We ran DD-r²SCAN on the O-Ge pair (Oᵢ–Ge_Ga) in β-Ga₂O₃ (space group C2/m, no. 12) (lowest formation energy configuration for each q) (remark: its two charges lie on unlike sites or axes; not checked against measurements) and found that its transition level above valence band (+1/-1) is 3.36 eV, its pressure coefficient of the transition level's height above the valence band (+1/-1) is 11 meV/GPa and its pressure coefficient of the transition level's depth below the conduction band (+1/-1) is 34 meV/GPa. When the reaction Si-O + HF → Si-F + H-O of one molecule with one Si-O bond in a-SiO₂ (1 OH per 6 Si, Si₃₆O₇₅H₆ supercell) (at one Si–O–Si linkage of 138°, 1.62 Å breaking bond selected for a low-energy final state, target Si bonded to 4 O, leaving O to 2 Si) is calculated with transition-state theory on r²SCAN+rVV10 (remark: not checked against measurements; the glass is a bond-switching model; may be several orders of magnitude too high; no tunnelling or back reaction), the log10 of the rate constant in s⁻¹ (once the molecule is beside the bond, 25 °C) is -9.1 and the log10 of the rate per bond in s⁻¹ (in equilibrium with the gas at 1 bar, 25 °C) is -9.1. We ran RPBE at r²SCAN's lattice on the vacancy-C pair (V_N–C_Si) in β-Si₃N₄ (charge 0, Cs symmetry, atom: the defect's C, with 3 N as neighbours) and found that its single-atom (Einstein) wavenumber (stiffest axis, with all other atoms held) is 918 cm-1. When lanthanum substituted on the hafnium site at the 180° domain wall on (010) in ferroelectric Pca2_1 HfO₂ (opposite tetragonal-mode signs in the two domains, no polar-layer offset (locally Pbca), q = -1, defect at nonpolar parent coordinates (0, 0, 0), 106 Å² of DW per defect) is calculated with r²SCAN on r²SCAN+rVV10 geometries (remark: not checked against measurements; uncorrected for its images' field, which can attract the wall), the binding energy to the wall (positive if they attract) is 0.087 eV and the size of its energy difference between the two domains is 0.001 eV. When C on Y's site in rhombohedral YOF (space group R-3m) is calculated with r²SCAN with HSE06 band edges (remark: a further charge may be stable; this method missed its lab check), the highest stable charge is 1 e and the lowest stable charge is -3 e. We ran harmonic transition-state theory on optB88-vdW//rev-vdW-DF2 on Al–F bond cleavage in Al(CH₃CH(CH₂)CH₃)3F* to give Al(CH₃CH(CH₂)CH₃)3* and F* on the Al-terminated (100) surface of RuAl (remark: the same calculation in rev-vdW-DF2 missed its lab check on barriers; only an estimate, as no saddle converged) and found that its log10 of the forward rate constant in s⁻¹ (200 °C) is -5.8, its log10 of the forward rate constant in s⁻¹ (300 °C) is -2.3, its log10 of the forward rate constant in s⁻¹ (400 °C) is 0.2 and its log10 of the backward rate constant in s⁻¹ (300 °C, per site at unit coverages) is 3.7. When Zr3Al (space group Pm-3m) (r2SCAN structure) is calculated with LAK, the product ρλ of resistivity and mean free path (constant mean free path) is 14.4 ×10⁻¹⁶ Ω m². When the aqueous cleavage of the Si-N bond of Si(NHSiH3)2(NH2)-NH2 (a cluster model of silicon nitride) by H3PO4 (3 further explicit waters, etchant at 1 mol/L, associative path) is calculated with LC-ωPBE-D3(BJ)/SMD//B3LYP-D4 (remark: this method missed its lab check), the Gibbs energy of the reactant complex relative to the separated reactants (25 °C) is -8.0 kJ/mol, the Gibbs energy of the first transition state relative to the separated reactants (Si-O forms and H transfer, 25 °C) is 12.4 kJ/mol, the Gibbs energy of the intermediate relative to the separated reactants (adduct, 25 °C) is -56.5 kJ/mol, the Gibbs energy of the second transition state relative to the separated reactants (Si-N breaks, 25 °C) is -36.9 kJ/mol and the Gibbs energy of the product complex relative to the separated reactants (25 °C) is -117.2 kJ/mol. When scandium-doped GaN, rocksalt phase, doping level 8.33% of cation sites (fully relaxed, single Ga₄₄Sc₄N₄₈ SQS) is calculated with DFT-PBEsol (remark: the same calculation in r2SCAN+rVV10 missed its lab check), the energy relative to the wurtzite phase is 705.9 meV per formula unit. When bis(ethylcyclopentadienyl)ruthenium adsorbed on a full inhibitor layer of hexamethyldisilazane (bound by SiMe3(NHSiMe3) + H* → SiC3H9* + SiC3H11N; 2.8 per nm²), less one molecule per cell, on a-SiO₂ with an OH site density of 4.1 sites/nm² (surface cell area 1.45 nm²) is calculated with transition-state theory on rev-vdW-DF2//r²SCAN+rVV10 (remark: not checked against measurements; one patch of a glass that a learned potential made; the slab has a lower form; with estimated vibrations), the Arrhenius activation energy of molecular desorption (250 °C) is 0.55 eV, the log10 of the rate constant of molecular desorption in s⁻¹ (150 °C) is 11.7 and the log10 of the rate constant of molecular desorption in s⁻¹ (250 °C) is 13.0. We ran r²SCAN+rVV10 on Re/W(110) (single adatom) and found that its distance to the nearest W atom (at its lowest site) is 2.41 Å, its height above the clean surface's outermost atom (at its lowest site) is 1.79 Å, its Bader charge (at its lowest site) is -0.60 e and its magnitude of its Hirshfeld spin moment (at its lowest site) is 0.00 μB. When the surface step CH₃C(C)OH(ads) → CH₃C(C)O(ads) + H(ads) on CsCl-structured RuSi(110) with mixed Ru/Si termination is calculated with RPBE//rev-vdW-DF2 (remark: not checked against measurements), the reaction energy (each species adsorbed separately) is 0.15 eV. When substitutional Si on the Hf site in monoclinic HfO₂ (-2 charge state, excluding phonon scattering by free carriers, isotropic average) is calculated with r²SCAN + T-matrix and Boltzmann transport (remark: this method missed its lab check on dopants that give free carriers; the defect's scattering is probably a little low; the host's anharmonic force constants fit less well than usual), the threshold defect concentration (lowering the lattice thermal conductivity at 300 K by 10%) is 4.5e+19 cm⁻³ and the threshold defect concentration (lowering the lattice thermal conductivity at 300 K by 50%) is 6.3e+20 cm⁻³. When the reaction (CH3)3CNH2* → CH3C(CH2)(CH3)NH2* + H* on Ir(111) is calculated with optB88-vdW//rev-vdW-DF2 (remark: the same calculation in rev-vdW-DF2 missed its lab check), the activation barrier from the adsorbed reactant is 0.75 eV and the energy of the transition state relative to the gas-phase reactant is -0.87 eV. We ran r²SCAN+rVV10//rev-vdW-DF2 on the elementary step AlH(CH₃)₂Cl* + CoCl* → Al(CH₃)₂Cl* + CoHCl* on Al/Co-terminated CoAl(110) (remark: the same calculation in rev-vdW-DF2 missed its lab check; the energy of spin polarization is rev-vdW-DF2's; the program warned about an electronic state; may be too high, as its change with spin is borrowed; the path may rise further; only an estimate, as no saddle converged; the slab's lower magnetic state isn't used) and found that its activation barrier from the separately adsorbed reactants is 0.65 eV. When an interstitial Pt atom in sinoite (Si₂ON₂) is calculated with DFT-r2SCAN (remark: the spin is unsure; a lower state may be missing), the unpaired electrons (charge +2) is 0.0, the unpaired electrons (charge +1) is 1, the unpaired electrons (charge 0) is 0.0, the unpaired electrons (charge -2) is 0.0, the unpaired electrons (charge -4) is 0.0 and the local moment on the Pt atom (charge +1, in its PAW sphere) is 0.71 μB. When the reaction Ni(tmeda)Cl2(g) + 6 SiH3Cl(g) → NiSi2(s) + tmeda(g) + 4 SiCl2(g) + 9 H2(g) (tmeda: tetramethylethylenediamine) is calculated with r²SCAN+rVV10//rev-vdW-DF2 (remark: this method missed its lab check, putting depositions too far uphill), the electronic reaction energy is 5.06 eV, the reaction free energy with each gas at 1 bar (200 °C) is 0.25 eV, the reaction free energy with each gas at 1 bar (300 °C) is -0.63 eV and the reaction free energy with each gas at 1 bar (400 °C) is -1.52 eV. We ran rev-vdW-DF2 on CH₃C(CH)CHC(C)CH₂ on the (101̄5) surface of ruthenium (remark: this method missed its lab check) and found that its formation energy (against CH4(g) and H2(g)) is 4.60 eV. We ran PBE0-D3(BJ)//ωB97X-D3(BJ) on the unimolecular gas-phase decomposition of HfO(OH) to HfO + OH (remark: not checked against measurements) and found that its bond dissociation energy at 0 K is 4.79 eV. We ran r²SCAN+rVV10 on w-Al₀.₇₅Sc₀.₂₅N with 12.5% Hf and 4.17% compensating vacancies on the cation sublattice (zero pressure, single Al₂₈Sc₁₂Hf₆N₄₈ SQS realization, lowest switching path found with all atoms free to move independently, 48 f.u.) and found that its volume per cation site (at the transition state) is 23.00 Å³, its c/a ratio (at the transition state) is 1.376 and its calculated band gap (at the transition state) is 2.40 eV. We ran r²SCAN ΔSCF on a Zn atom (neighbours O at 1.89, 1.95, 2.00 and 2.01 Å; nearest metal Zn at 2.97 Å; 3.65 Å from the defect) at an O vacancy (charge +2; the missing O was bonded to 1 In, 1 Ga and 1 Zn; nearest metals Zn at 1.7 Å, In at 2.3 Å, Ga at 2.3 Å, Ga at 3.3 Å and Zn at 3.5 Å) in amorphous InGaZnO4 of low density (4.75 g/cm³) (remark: not checked against measurements; a learned potential made the glass; without the cell's charged background, about 0.2 eV higher per unit of positive charge) and found that its core-level Zn 2p binding-energy shift (relative to its element's mean in the defect-free film) is -0.08 eV. We ran r²SCAN on r²SCAN+rVV10 geometries on a surface Ni atom (bonded to 6 Al and 3 Ni, and to S of the adsorbate; 0.1 Å above the adsorbate-free surface's top heavy atom) beside reacted SF6 (split into F3S (on Ni) and 3 × F (on Al)) on bare NiAl(110) (coverage 1.08 per nm²) (remark: other products may be lower) and found that its Bader charge of Ni (ground state) is -1.28 e and its Bader charge of Ni (with the core hole, counting its charge) is -0.70 e. We ran DFT-r2SCAN on a Ga atom (neighbours O at 1.87, 1.88, 1.97 and 2.16 Å; nearest metal Ga at 2.64 Å; 1.68 Å from the defect) with the most spin in its sphere at an O vacancy (charge +1; the missing O was bonded to 1 In and 2 Ga; nearest metals Ga at 1.7 Å, Ga at 2.0 Å, In at 2.3 Å, In at 3.5 Å and In at 3.5 Å) in amorphous In-Ga oxide (In:Ga = 1:1) (remark: a learned potential made the glass; this form is never the stable one in HSE06) and found that its net s spin on the atom (in its PAW sphere) is 0.074 electrons, its net p spin on the atom (in its PAW sphere) is 0.076 electrons and its net d spin on the atom (in its PAW sphere) is 0.010 electrons. When an interstitial N atom in zinc blende GaP is calculated with r²SCAN with HSE06 band edges (remark: a lower state may be missing), the transition level above valence band (+1/0) is 0.33 eV, the transition level below conduction band (+1/0) is 1.93 eV, the transition level above valence band (0/-1) is 1.41 eV and the transition level below conduction band (0/-1) is 0.85 eV.